First-principles data

Crystal  System  Theory  Remark  log10 of the equilibrium site occupancy (fraction of sites) by the intact molecule at 250 °C, neglecting reactions
clean tungsten (110) surface  pyridine adsorbed, surface cell area 1.13 nm², p = 10 Pa  transition-state theory on optB88-vdW//r2SCAN+rVV10  not checked against measurements  0.0
amorphous HfO2 with 6.7 OH per nm²  tetrakis(dimethylamido)hafnium adsorbed on a full inhibitor layer of trichloro(propyl)silane (bound by Si(nPr)Cl3 + H* → SiC3H7Cl2* + HCl; 2.5 per nm²), 1.19 nm² cell, gas at 10 Pa  transition-state theory on optB88-vdW//r2SCAN+rVV10  not checked against measurements; one patch of a glass that a learned potential made; with estimated vibrations  -4.8
wurtzite CoO(0001) with 5.7 bridging OH per nm² (a model of cobalt's native oxide)  tetrakis(dimethylamido)hafnium adsorbed on a full inhibitor layer of aniline (bound by aniline + OH* → C6H6N* + H2O; 3.6 per nm²), 1.40 nm² cell, gas at 10 Pa  transition-state theory on HSE06-D3(BJ)//r2SCAN+rVV10  not checked against measurements; with estimated vibrations  -7.7
clean TiN (100) facet  tricarbonyl(trimethylenemethane)ruthenium adsorbed on a full inhibitor layer of butanal (bound by butanal → C4H7O* + ½ H2; 5.6 per nm²), less one molecule per cell,, surface cell area 1.78 nm², p = 10 Pa  transition-state theory on r2SCAN+rVV10  not checked against measurements; with estimated vibrations  -8.8